| crystal | system | functional | remark | result |
|---|---|---|---|---|
| amorphous HfO2 with an OH density of 6.7 nm⁻², functionalized through Mo(cht)(CO)3 → Mo(cht)(CO)2* + CO, cht = cycloheptatriene | reaction Mo(cht)(CO)2* + H2 → Mo(cht)(CO)2(H2) (which leaves the surface), 1.19 nm² cell | r2SCAN+rVV10 | not checked against measurements; one patch of a glass that a learned potential made; the precursor's own reaction is doubtful; the reference surface relaxed to a lower form; the surface rearranged as it relaxed | reaction energy (from the separated reactants to the adsorbed products) 0.22 eV; reaction energy (from the separated reactants to the separated products) 1.26 eV; desorption energy of the gaseous product 1.04 eV |
| F-terminated TiN(111) (a full F monolayer on the sites of the next N layer) | reaction F* + Hf(NMe2)4 → NMe2* + HfF(NMe2)3 (Hf(NMe2)4 = tetrakis(dimethylamido)hafnium), 0.93 nm² cell | r2SCAN+rVV10 | not checked against measurements; the gaseous product is hardly bound there; the product isn't quite the equation's | reaction energy (from the separated reactants to the adsorbed products) 0.72 eV |
| a-SiO2 (4.1 OH/nm²) | reaction O-[C3H9Si]* + Co(iPr-amd)2 → O-Co(iPr-amd)* + [C3H9Si]iPr-amd (Co(iPr-amd)2 = bis(N,N'-diisopropylacetamidinato)cobalt) at a full inhibitor layer of (dimethylamino)trimethylsilane (bound by SiMe3(NMe2) + H* → SiC3H9* + C2H7N; 2.8 per nm²), 1.45 nm² cell | rev-vdW-DF2//r2SCAN+rVV10 | not checked against measurements; its electronic state is in doubt; one patch of a glass that a learned potential made; the slab has a lower form | reaction energy (from the separated reactants to the separated products) 1.24 eV |